Simulation summary

Within PBEsol, a neutral Ba-site vacancy (V_{Ba}) (site 1 of 3) in Ba3 Mg1 Nb1 O9 Ta1 (P3m1) (30 atoms per supercell) is found to have a M_tot per cell of 2 μB and a highest spin magnetic moment among all atomic sites of 0.248 μB.

Bi2 Sb2 Sc5 Te1 (C2/m) was studied in GAM (remark: doubtful: it includes the strain energy of another functional's geometry), where its ΔEf equals -0.3 eV atom⁻¹.

Ti substituting for Hf in ScHfPt4In2 (P-6m2) (1 in 4) was studied in r2SCAN+SOC, where its density of states within about 0.4 eV of the Fermi energy equals 0.505 states/eV per atom.

Co4 Ir1 Ru1 (010) (Amm2) (7.8 Å thick) was studied in SevenNet-0 (machine-learned potential), where its surface energy γ equals 2.6 J/m².

Ag4 Cu1 In1 (110) (P4/mmm) (6.3 Å thick) was studied in HISS, where its electron work function equals 4.2 eV.

Within r2SCAN, Sb on the Pb site (Sb_{Pb}) in laurionite-type HPbOI (x_Sb = 25%) is found to have a M_tot per cell of 1 μB and a highest spin magnetic moment among all atomic sites of 0.190 μB.

Ag2 Cl4 Cu1 Li1 (I4̄2m) was studied in PBEsol, where its ΔEf equals -0.8 eV atom⁻¹.

A neutral F-site vacancy (V_{F}) (site 3 of 3) in Cs1 F7 Y2 (Cmmm) (40 atoms per supercell) was studied in r2SCANh, where its calculated largest spacing between adjacent energy levels near the Fermi level equals 6.251 eV, its calculated E_gap (HOMO-LUMO) equals 1.792 eV, its M_tot per cell equals 1 μB and its highest spin magnetic moment among all atomic sites equals 0.064 μB.

Sc on the Ti site (Sc_{Ti}) in ilmenite-type NiTiO₃ (site fraction 1/8) was studied in HSE06 (remark: not the ground state; doubtful: it includes the strain energy of another functional's geometry), where its substitutional energy equals 2.1 eV.

Within OFR2, Ni on the Ru site (Ni_{Ru}) in Al3 Cu1 Ru1 (I4mm) (site fraction 1/5) (remark: doubtful: it includes the strain energy of another functional's geometry) is found to have a substitutional energy of 0.9 eV.

Within TM, Br on the S site (Br_{S}) in Cs1 S2 Yb1 (P6₃/mmc) (site fraction 1/16) (remark: doubtful: it includes the strain energy of another functional's geometry) is found to have a substitutional energy of 1.1 eV.

Mg1 Ni1 Sc1 (P4/mmm) was studied in TASK, where its calculated bandgap energy equals 0.0 eV.

P substituting for Se (site 1 of 2) in epsilon-InSe (P-6m2) (1 in 16) was studied in rev-vdW-DF2 (remark: doubtful: the moment doesn't fit the electron count, so bands are partly filled on this k-mesh), where its M_tot per cell equals 0.555 μB and its highest spin magnetic moment among all atomic sites equals 0.050 μB.

Within HSE06, the (010) surface of InGaNAs (Cm) (5.5 Å film) is found to have a calculated Eg (direct) of 1.048 eV.

Within r2SCAN0, a neutral F-site vacancy (V_{F}) in F3 Fr1 Mn1 (Pm3̄m) (30 atoms per supercell) is found to have a calculated largest spacing between adjacent energy levels near the Fermi level of 3.518 eV, a calculated E_gap (HOMO-LUMO) of 2.056 eV, a M_tot per cell of 1 μB and a highest spin magnetic moment among all atomic sites of 4.519 μB.

A neutral Cl-site vacancy (V_{Cl}) in a sheet of As1 Cl1 Se1 (36 atoms per supercell) was studied in HSEsol, where its calculated largest spacing between adjacent energy levels near the Fermi level equals 1.225 eV and its highest spin magnetic moment among all atomic sites equals 0.086 μB.

Within rVV10, a neutral interstitial Li atom (Liᵢ) in Pt5 S3 Se6 Te1 (P3m1) (relative to the pure elements, supercell of 45 atoms) is found to have a defect formation enthalpy ΔHf of -1.3 eV.

Within HSEsol, a neutral interstitial Li atom (Liᵢ) in In1 Ir1 O8 Sc2 (Cmmm) (24 atoms per supercell) is found to have a density of states within about 0.4 eV of the Fermi energy of 0.187 states/eV per atom.

Fe5 Mn1 Ni4 (P4mm) was studied in PBEsol (remark: without LO-TO splitting), where its maximum zone-center phonon frequency (no LO-TO splitting) equals 325 cm⁻¹.

Within EAM (force field), TiPtCu2 (P21/m) is found to have a volume of 14 Å³ per atom.

Within RPA@r2SCAN, Ge2 O8 Ti1 Zr1 (I4̄) is found to have a mixing energy relative to ZrGeO₄ and TiGeO₄ in the I41/a structure of 16.98 meV atom⁻¹.

Cd4 Hg2 S3 Te3 (P1) was studied in r2SCAN, where its a-axis lattice constant equals 4.414 Å, its lattice parameter b equals 7.214 Å and its lattice parameter c equals 11.62 Å.

Within PBEsol, Br2 Cl4 Cs2 Hf1 (010) (C2/m) (14.7 Å thick) is found to have an EA of 3.1 eV.

Within PBEsol, Ti2NbCu12 (I4/m) is found to have a density of states within about 0.4 eV of the Fermi energy of 0.576 states/eV per atom and a mixing energy relative to NbCu₄ and TiCu₄ in the I4/m structure of 5.073 meV atom⁻¹.